zircon-type bismuth vanadate
functional: r²SCAN
mean static permittivity: 39.2
mean polar phonon: 50 meV
mean phonon: 43 meV
lab value: BiVO4 (C2/c): static permittivity 68 (ceramic, microwave frequency)

Y3CuGeSe7 (P6_3)
functional: r²SCAN
mean static permittivity: 16.4
mean polar phonon: 25 meV
mean phonon: 18 meV

Li2TaNbO6 (R3)
functional: r²SCAN
mean static permittivity: 35.7
mean polar phonon: 84 meV
mean phonon: 47 meV

Ag2SiS3 (P2_1/c)
functional: r²SCAN
mean static permittivity: 10.4
mean polar phonon: 18 meV
mean phonon: 26 meV

MgCdZn2Te4 (I-42m)
functional: r²SCAN
mean static permittivity: 9.5
mean polar phonon: 25 meV
mean phonon: 16 meV

TeO3 (R-3c)
functional: r²SCAN
mean static permittivity: 12.3
mean polar phonon: 70 meV
mean phonon: 53 meV

FeSi4P4 (P1)
functional: r²SCAN
mean static permittivity: 18.0
mean polar phonon: 49 meV
mean phonon: 41 meV

GaAlSb2 (P-4m2)
functional: r²SCAN
mean static permittivity: 13.6
mean polar phonon: 33 meV
mean phonon: 22 meV

Ga3AlN4 (Pm)
functional: r²SCAN
mean static permittivity: 9.3
mean polar phonon: 96 meV
mean phonon: 56 meV

Ga4SbAs3 (P-43m)
functional: r²SCAN
mean static permittivity: 14.8
mean polar phonon: 34 meV
mean phonon: 21 meV

MgZn3S4 (I-42m)
functional: r²SCAN
mean static permittivity: 8.0
mean polar phonon: 44 meV
mean phonon: 28 meV

B3 beryllium sulfide
functional: r²SCAN
mean static permittivity: 7.1
mean polar phonon: 83 meV
mean phonon: 50 meV

Ga7BN8 (Cm)
functional: r²SCAN
mean static permittivity: 10.3
mean polar phonon: 92 meV
mean phonon: 56 meV

Al8SbAs7 (F-43m)
functional: r²SCAN
mean static permittivity: 10.5
mean polar phonon: 48 meV
mean phonon: 29 meV

Bi2Al4O9 (Pbam)
functional: r²SCAN
mean static permittivity: 12.6
mean polar phonon: 66 meV
mean phonon: 53 meV

Zn4SeS3 (P-43m)
functional: r²SCAN
mean static permittivity: 8.8
mean polar phonon: 40 meV
mean phonon: 25 meV